First-principles data

At the PET-OMat-S (machine-learned potential) level, Sr3GeH2 (space group Cmcm) shows a lowest optical phonon at the zone centre (negative if imaginary) of 51.37 cm⁻¹. According to PET-OMAD-S (machine-learned potential), trigonal Sr3Ag2Zn2Sb4 (strontium silver zinc antimonide) (space group No. 164) has a lowest optical phonon at the zone centre (negative if imaginary) of 30.27 cm⁻¹. At the SevenNet-0+D3(BJ) (machine-learned potential) level, hexagonal krypton (Kr) (space group No. 194) (under uniaxial strain of +2% in the [1-100] direction, other dimensions fixed) shows a lowest optical phonon at the zone centre (negative if imaginary) of 27.28 cm⁻¹. At the PBEsol level, monoclinic indium orthotantalate (uniaxial [100] strain of -2%) shows a lowest optical phonon at the zone centre (negative if imaginary) of 105.8 cm⁻¹, a mean electronic relative permittivity of 4.934 and a long-wavelength refractive index (mean over directions) of 2.221. According to PBEsol, monoclinic Fe-Au compound Fe3Au8 (space group No. 12) has a lowest optical phonon at the zone centre (negative if imaginary) of 38.65 cm⁻¹. At the PBEsol level, cubic Pa-Ru-In compound PaRu2In (space group No. 225) ((001) in-plane biaxial strain of +1.6%, no out-of-plane cell relaxation) shows a lowest optical phonon at the zone centre (negative if imaginary) of 88.87 cm⁻¹. According to PBEsol, tetragonal La2TiZnTa2O2 (space group No. 115) has a lowest optical phonon at the zone centre (negative if imaginary) of 36.30 cm⁻¹. According to SevenNet-0 (machine-learned potential), rhombohedral Zn7S3SeTe3 (space group No. 160) has a lowest optical phonon at the zone centre (negative if imaginary) of -109.5 cm⁻¹.